Calculated properties

r²SCAN gives ordered Hf₀.₅Zr₀.₅Ge in Cmmm, #65 (under an applied pressure of 5 GPa) a mean atomic volume of 18.2 Å³/atom.
AM05 gives lithium metathioborate in R3m, #160 a mean atomic volume of 15.1 Å³/atom.